Calculated properties

Within optB88-vdW, Mg3PdGa2Al3 [P-62m] is found to have a computed band gap of 0.00 eV.

Within DFT-PBEsol, trigonal Hf$_{3}$TiC$_{2}$Te$_{2}$ [No. 164] is found to have a computed band gap of 0.00 eV.

tetragonal W-Au-Al compound W$_{2}$AuAl [No. 139] was studied in GW (G₀W₀@PBE), where its computed band gap equals 0.00 eV.

Within DFT-HSE06, monoclinic Ge$_{2}$SnSSe$_{2}$ [No. 5] (C2 order with 56% unlike pairs) is found to have a computed band gap of 0.37 eV.

Within HISS, cubic Ta-Nb-W-Mo compound TaNbWMo [No. 216] (+2.25% uniaxial strain along [001], other dimensions held) is found to have a computed band gap of 0.00 eV.

RhCu4Al5 [C2/m] (+3% biaxial strain in the (010) plane) was studied in DFT-HSE06, where its computed band gap equals 0.00 eV.

tetragonal SrNbPO$_{2}$ [No. 123] was studied in PBEsol+DMFT, where its computed band gap equals 0.00 eV.

Within RS-DDH, SeOH2 [Pca21] is found to have a computed band gap of 3.93 eV.

Within DFT-HSE06, orthorhombic MgSn$_{2}$As$_{2}$ (magnesium tin arsenide) [No. 36] (+2% uniaxial strain along [100]) is found to have a computed band gap of 0.00 eV.

Within GW (G₀W₀@r²SCAN), trigonal LaScWO$_{6}$ (lanthanum scandium tungsten oxide) [No. 149] is found to have a computed band gap of 5.11 eV.

Within DFT-HSE06, Li8Ba2Bi3Sb [Pm] is found to have a computed band gap of 0.87 eV.

In the lab, TaNO (P21/c) at ambient pressure shows a band gap of 2.5 eV (approximate value). Within DFT (LDA), β-TaNO [No. 14] (at 15 GPa) is found to have a computed band gap of 1.77 eV.